First-principles data

Compound  Symmetry  System  Method  Remark  E_form [eV]
orthorhombic GaAl3Sb4  Amm2  neutral Sb vacancy defect (VSb) (next to 2 Al and 2 Ga), relative to the pure elements, supercell of 32 atoms  TM  doubtful: it includes the strain energy of another functional's geometry  3.35